First-principles data

| compound | symmetry | case | theory | remark | result |
|---|---|---|---|---|---|
| Fe3Co3Ni4 | P4mm | - | DFT (PBE) | - | density of states within about 0.2 eV of the Fermi level 0.820 states/eV per atom; spin polarisation near the Fermi level -58.77 %; largest spin moment on one atom 2.650 μB |
| orthorhombic ordered Cd0.75Zn0.25Te | Cmmm | - | DFT (PBEsol) | - | density of states within about 0.2 eV of the Fermi level 0.294 states/eV per atom |
| C49 titanium disilicide | Cmcm | - | DFT (PBE) | - | density of states within about 0.2 eV of the Fermi level 0.271 states/eV per atom |
| FeNiP | Pm | -1% biaxial strain in the (010) plane | DFT (PBEsol) | doubtful | density of states within about 0.2 eV of the Fermi level 0.442 states/eV per atom; spin polarisation near the Fermi level -57.66 % |
| orthorhombic VTiSi4 | F222 | - | DFT-LDA | - | density of states within about 0.2 eV of the Fermi level 0.323 states/eV per atom |
| TaWCr2N2 | P4mm | - | r2SCAN meta-GGA | doubtful | density of states within about 0.2 eV of the Fermi level 0.359 states/eV per atom |
| orthorhombic Pt3CoHf2Si4 | C222 | fixed Hf2CoNi3Si4 cell | DFT (PBE) | - | density of states within about 0.2 eV of the Fermi level 0.498 states/eV per atom; spin polarisation near the Fermi level 5.50 %; largest spin moment on one atom 0.372 μB |
| TaWO4 | Cmmm | - | DFT (PBE) | doubtful | density of states within about 0.2 eV of the Fermi level 0.445 states/eV per atom |
| orthorhombic zirconium disilicide (ZrSi2) | Cmcm | - | DFT (PBEsol) | - | density of states within about 0.2 eV of the Fermi level 0.230 states/eV per atom |
| orthorhombic Al2CuAgNi2 | Amm2 | under biaxial strain of +1.2% in the (001) plane | DFT (PBEsol) | - | density of states within about 0.2 eV of the Fermi level 0.385 states/eV per atom; energy relative to the unstrained cell 3.681 meV/atom; mean in-plane stress, positive in tension 3.288 GPa |
| cubic SnAgNi2 | Fm-3m | ε = +3% along [111], all other strain components zero | DFT (PBEsol) | - | density of states within about 0.2 eV of the Fermi level 0.572 states/eV per atom; mean Fermi velocity 6.072 10⁵ m/s; energy relative to the unstrained cell 9.027 meV/atom; uniaxial stress, positive in tension 6.520 GPa |
| orthorhombic ordered RuGe0.5Si0.5 | Pmn21 | fixed Ni2GeSi cell | DFT (PBE) | - | density of states within about 0.2 eV of the Fermi level 0.774 states/eV per atom |
| B1 yttrium antimonide | - | - | PBE+SOC | - | density of states within about 0.2 eV of the Fermi level 0.146 states/eV per atom |
| orthorhombic Cu2NiMo2Ru3 | C222 | - | WC | - | density of states within about 0.2 eV of the Fermi level 0.983 states/eV per atom |
| monoclinic CuW3Ti2 | C2 | at 12 GPa | r2SCAN meta-GGA | - | density of states within about 0.2 eV of the Fermi level 0.928 states/eV per atom |
| orthorhombic Co3Rh | Cmmm | - | DFT (PBE) | - | density of states within about 0.2 eV of the Fermi level 1.313 states/eV per atom; spin polarisation near the Fermi level -50.57 %; largest spin moment on one atom 1.798 μB |
| trigonal ordered In0.5Al0.5P0.5Sb0.5 | P3m1 | under biaxial strain of +2% in the (10-10) plane | PW91 | - | density of states within about 0.2 eV of the Fermi level 0.083 states/eV per atom; energy relative to the unstrained cell 7.179 meV/atom; mean in-plane stress, positive in tension 1.941 GPa |
| orthorhombic MnVTi | Imma | - | DFT (PBE) | - | density of states within about 0.2 eV of the Fermi level 0.613 states/eV per atom |
| Ni3Ag3Sn2 | Pmm2 | - | DFT-LDA | - | density of states within about 0.2 eV of the Fermi level 0.567 states/eV per atom |
| monoclinic Ni3PtSi4 | Pm | - | DFT-LDA | - | density of states within about 0.2 eV of the Fermi level 0.308 states/eV per atom |
| tetragonal ZnLaPt2 | P4/mmm | - | r2SCAN meta-GGA | - | density of states within about 0.2 eV of the Fermi level 0.369 states/eV per atom; mean Fermi velocity 6.762 10⁵ m/s |
| Li2MgMnPd4 | R-3m | -3.6% biaxial strain in the (0001) plane | DFT (PBE) | - | density of states within about 0.2 eV of the Fermi level 0.236 states/eV per atom; spin polarisation near the Fermi level -3.74 %; largest spin moment on one atom 3.960 μB |
| WNBr | - | free-standing 2D crystal | DFT-LDA | - | density of states within about 0.2 eV of the Fermi level 0.493 states/eV per atom |
| WZrSeTe3 | P3m1 | -2.25% uniaxial strain along [1-100] | RPBE | - | density of states within about 0.2 eV of the Fermi level 0.339 states/eV per atom |
| rhombohedral Ga2Cd4AgIr | R3m | - | DFT (PBE) | - | density of states within about 0.2 eV of the Fermi level 0.398 states/eV per atom |
| rhombohedral NbSc2SrO6 | R32 | - | r2SCAN meta-GGA | - | density of states within about 0.2 eV of the Fermi level 0.456 states/eV per atom |
| orthorhombic AsNbTe4 | Cmmm | at 0.5 GPa | PBE+SOC | doubtful | density of states within about 0.2 eV of the Fermi level 0.483 states/eV per atom |
| Cr3Si-type V3Ge | - | under biaxial strain of -4.5% in the (001) plane | r2SCAN+rVV10 | - | density of states within about 0.2 eV of the Fermi level 0.937 states/eV per atom |
| orthorhombic GaB3P4 | Imm2 | at 3 GPa | rev-vdW-DF2 | - | density of states within about 0.2 eV of the Fermi level 0.080 states/eV per atom |
| rhombohedral Ge2Si3C3Sn2 | R3m | under biaxial strain of +2% in the (0001) plane | DFT-LDA | doubtful: the k-mesh, or the interpolation on it, may be too coarse | density of states within about 0.2 eV of the Fermi level 0.074 states/eV per atom |
| tetragonal Zn5V4 | I4/mmm | under biaxial strain of +1.6% in the (001) plane | WC | - | density of states within about 0.2 eV of the Fermi level 0.645 states/eV per atom |
| trigonal AlAuSe2 | P3m1 | - | PBE+D3(BJ)+SOC | - | density of states within about 0.2 eV of the Fermi level 0.197 states/eV per atom; mean Fermi velocity 3.119 10⁵ m/s |